When Fm-3m Pt(110) on P63/mmc TlInS2(10-12), fit 2 is calculated with r²SCAN+rVV10 (remark: this method failed a lab check: work of separation), the work of separation is 2.16 J/m².
When P63/mmc LiO(10-10) on Cmce LaOS(110) is calculated with r²SCAN+rVV10, the work of separation is 1.02 J/m², the shortest film–substrate distance is 1.88 Å and the dipole potential step across the interface is -2.11 eV.
When cubic YPd3 (110) on top of rhombohedral Ba3Nb2O8 (01-12), fit 2 is calculated with r²SCAN+rVV10 (remark: this method failed a lab check: work of separation), the work of separation is 1.39 J/m².
When P4/nmm TaMoN(001) on Fm-3m TaN(100) is calculated with r²SCAN+rVV10, the work of separation is 3.64 J/m², the shortest film–substrate distance is 2.24 Å and the work function difference (TaMoN minus TaN) is -0.360 eV.
When a film of Cu (001) on zircon-type YVO4 (100) is calculated with r²SCAN+rVV10 (remark: this method failed a lab check: a work of adhesion's change between two substrates), the work of separation is 0.830 J/m², the work of adhesion (lesser of the work of separation and twice the metal surface energy) is 0.825 J/m² and the contact angle is 126 °.
We ran r²SCAN+rVV10 on cubic RuAl (100) on top of orthorhombic La4O4Se3 (100) (remark: this method failed a lab check: work of separation) and found that its work of separation is 1.94 J/m².
When a film of Ir (001) on A-type sesquioxide-type La2O3 (0001) is calculated with r²SCAN+rVV10 (remark: this method failed a lab check: a work of adhesion's change between two substrates), the work of separation is 1.65 J/m², the work of adhesion (lesser of the work of separation and twice the metal surface energy) is 1.65 J/m² and the contact angle is 122 °.
When α-GaF3 (01-12) on top of tetragonal CuInSe2 (101) is calculated with r²SCAN+rVV10, the work of separation is 0.536 J/m², the shortest film–substrate distance is 2.21 Å and the dipole potential step across the interface is 1.89 eV.
We ran r²SCAN+rVV10 on fcc Cu (110) on top of cubic BeSe (110) (remark: this method failed a lab check: work of separation) and found that its work of separation is 1.14 J/m².
When CrB-type NiB (110) on top of orthorhombic perovskite YScO3 (001) is calculated with r²SCAN+rVV10 (remark: this method failed a lab check: work of separation), the work of separation is 1.67 J/m².
We ran r²SCAN+rVV10 on hexagonal Zr (10-10) on top of hexagonal MnTe (10-12) (remark: this method failed a lab check: work of separation) and found that its work of separation is 2.28 J/m².
When rhombohedral BaTiO3 (11-20) on top of tetragonal BaTe2 (112) is calculated with r²SCAN+rVV10, the work of separation is 0.954 J/m², the shortest film–substrate distance is 2.48 Å and the dipole potential step across the interface is -0.217 eV.
When orthorhombic ZrSi (010) on top of zircon-type NbBO4 (110) is calculated with r²SCAN+rVV10 (remark: this method failed a lab check: work of separation), the work of separation is 1.36 J/m².
When trigonal SrSb2O6 (11-20) on top of zircon-type TaBO4 (110) is calculated with r²SCAN+rVV10, the work of separation is 1.64 J/m², the shortest film–substrate distance is 1.94 Å and the dipole potential step across the interface is -1.46 eV.
When face-centered cubic Pt (110) on top of L12 ScRh3 (110), fit 3 is calculated with r²SCAN+rVV10, the work of separation is 5.66 J/m², the shortest film–substrate distance is 2.71 Å and the work function difference (Pt minus ScRh3) is 1.64 eV.
When hexagonal HfB2 (0001) on top of cubic InP (111)B is calculated with r²SCAN+rVV10 (remark: this method failed a lab check: work of separation), the work of separation is 3.72 J/m².
We ran r²SCAN+rVV10 on cubic Ca3SnO (100) on top of tetragonal Sr4As2O (001) and found that its work of separation is 0.796 J/m², its shortest film–substrate distance is 2.35 Å and its dipole potential step across the interface is 0.246 eV.
We ran r²SCAN+rVV10 on cubic AlP (100) on top of orthorhombic Sr2Sn (001) and found that its work of separation is 1.32 J/m², its shortest film–substrate distance is 2.56 Å and its dipole potential step across the interface is 1.83 eV.
When P63mc AlN(11-20) on F-43m GaP(110) is calculated with r²SCAN+rVV10, the work of separation is 1.18 J/m², the shortest film–substrate distance is 1.82 Å and the dipole potential step across the interface is -1.00 eV.
We ran r²SCAN+rVV10 on CsCl-type TbMg (100) on top of orthorhombic ZrSi (010) and found that its work of separation is 2.38 J/m², its shortest film–substrate distance is 3.01 Å and its work function difference (TbMg minus ZrSi) is -1.67 eV.
When rhombohedral Sb2Te3 (0001) on top of tetragonal SrO2 (001) is calculated with r²SCAN+rVV10, the work of separation is 0.353 J/m², the shortest film–substrate distance is 3.31 Å and the dipole potential step across the interface is 0.278 eV.
We ran r²SCAN+rVV10 on Pm-3m HoHg(100) on I41/a CaWO4(001) (remark: this method failed a lab check: work of separation) and found that its work of separation is 2.19 J/m².
We ran r²SCAN+rVV10 on monoclinic Ga4GeO8 (001) on top of loellingite FeAs2 (101), fit 3 and found that its work of separation is 1.08 J/m², its shortest film–substrate distance is 1.88 Å and its dipole potential step across the interface is 0.603 eV.
When tetragonal AgInS2 (101) on top of zircon-type HfSiO4 (100) is calculated with r²SCAN+rVV10, the work of separation is 0.529 J/m², the shortest film–substrate distance is 2.22 Å and the dipole potential step across the interface is 0.348 eV.